crystal & symmetry & system & theory & remark & result \\
\hline
ZnO & - & missing O atom neighboring an Ag-for-Zn substitution, charge 0, spin 1/2, about Cs symmetry, nucleus: O with 4 Zn at 1.94 to 2.00 Å, 4.35 Å from the atom with the most spin, mean of 2 alike & r2SCAN on HSE06 geometries & this charge is never the stable one & ¹⁷O nuclear quadrupole coupling e²Qq/h -0.79 MHz; spin-up minus spin-down electron count in the atom's Voronoi cell 0.025 electrons \\
monoclinic HfO$_2$ & P2$_1$/c, monoclinic & Ba-for-Hf substitution neighboring a Ba-for-Hf substitution, charge -1, spin 1/2, about C1 symmetry, nucleus: Hf with 8 O at 2.12 to 2.32 Å, 2.32 Å from the atom with the most spin & r2SCAN on HSE06 geometries & this charge is never the stable one & spin-up minus spin-down electron count in the atom's Voronoi cell -0.011 electrons \\
interstitial H near the interface of HfSiO4 on Si(001) & - & 0.6 Å into the Si from interface 1, the upper (001) face of Si against HfSiO4, bonded to 1 O at charge +1, bonded to 2 Hf at charge -1 & TASK & one site in one model; its depth differs with its charge; the same calculation in HSE06 missed its lab check & Fermi energy relative to the Si VBM at which charge states +1 and -1 are equally stable 0.68 eV \\
a shorted capacitor of polar (Pca21) Hf0.5Zr0.5O2 (001) between Mo(110) electrodes & - & 8 cation planes thick, ordered alloy, bcc Mo strained to fit the film, abrupt single-domain model, polarization counted from cubic fluorite, with Zr in place of all the outermost cations at its top interface & LDA on r2SCAN+rVV10 geometries & not checked against measurements & Φ$_{Bn}$(P↑) − Φ$_{Bn}$(P↓), averaged over both interfaces 0.24 eV; energy of the up-polarized state relative to the down-polarized state -0.02 J/m2 \\
reaction Co(iPr-amd)2* + O* → Co(iPr-amd)* + CH3CH(CH3)NC(CH3)(O)NCH(CH3)CH3* on Co(0001) & - & iPr-amd: N,N'-diisopropylacetamidinate & optB88-vdW//rev-vdW-DF2 & the same calculation in rev-vdW-DF2 missed its lab check; close to its periodic image, so may depend on the cell's size; the barrier may be too low, as DFT didn't follow the whole path; the barrier may be far too high, as the path may not begin at the reactant's lowest pose; only an estimate, as no saddle converged & activation energy relative to the separately adsorbed reactants 2.55 eV \\
α-quartz SiO$_2$ & - & Cu interstitial neighboring a Hf-for-Si substitution, charge +2, spin 1/2, about C1 symmetry, nucleus: Si with 4 O at 1.57 to 1.68 Å, 2.77 Å from the atom with the most spin & DFT-HSE06 & the isotropic part lacks core polarization & ²⁹Si principal hyperfine coupling constant (smallest in magnitude) 2.16 MHz; median-magnitude eigenvalue of A(²⁹Si) 3.32 MHz; largest-magnitude principal value of the ²⁹Si hyperfine tensor 4.07 MHz \\
gaseous CrO2(OH)(OiPr) & - & name: hydroxo(isopropoxo)dioxochromium & ωB97M-V//ωB97X-D3(BJ) & - & energy of the optimised anion relative to the vertically formed anion -0.78 eV \\
amorphous Si3N4 with 4.3 NH2 and 4.3 NH per nm² & - & reaction NH2* + H2S → SH* + NH3 (surface group's replacement), 1.16 nm² cell & HSE06-D3(BJ)//r2SCAN+rVV10 & not checked against measurements; one patch of a glass that a learned potential made & energy of adsorption of the unreacted species (exothermic taken as negative) -0.61 eV; E$_{rxn}$ at the preferred site among those considered (non-interacting reactants to non-interacting products) -0.30 eV \\
amorphous InGaZnO_x (In/Ga/Zn molar ratio 2/1/3) & - & O atom (bonded to 1 In and 2 Zn at 1.88 to 2.04 Å), melt-quench model no. 5, without defects & LAK on r2SCAN geometries & such values missed their lab check; a learned potential made the glass & ¹⁷O quadrupolar coupling constant C_Q 4.34 MHz \\
the reaction Zr(Cp)* → Zr* + (Cp)* on Al-terminated D023-ZrAl3(110) & - & - & harmonic transition-state theory on r2SCAN+rVV10//rev-vdW-DF2 & the same calculation in rev-vdW-DF2 missed its lab check on barriers & log₁₀ of the forward rate constant k$_f$ (s⁻¹) at 200 °C -15.6; log₁₀ of the forward rate constant k$_f$ (s⁻¹) at 300 °C -10.7; log₁₀ of the forward rate constant k$_f$ (s⁻¹) at 400 °C -7.2; log10 k$_b$ (s⁻¹ per site, unit coverages) at 300 °C 7.1 \\
the reaction Ni(iPr-amd)2* → Ni(CH3CH(CH3)NC(CH3)NC(CH3)CH3)(iPr-amd)* + H* on Al/Ni-terminated NiAl(110) precovered with 12.2 Al per nm² & - & 1.64 nm² cell, iPr-amd: N,N'-diisopropylacetamidinate & RPBE//rev-vdW-DF2 & the surface itself rearranges & activation barrier relative to the adsorbed reactant 0.96 eV; transition-state energy relative to the gas-phase reactant 0.31 eV \\
clean Mo(110) surface & - & band of the up-and-down vibration of H bonded to three Mo (mixed with the in-plane vibration of H bonded to three Mo; one mode per cell) at the reacting site after the step OMe* → H2C=O* + H* (earlier: OMe is adsorbed alone), cell area 1.1 nm² & rev-vdW-DF2 & such values missed their lab check in r2SCAN+rVV10; the product may have lower forms & harmonic frequency ω 1118 1/cm \\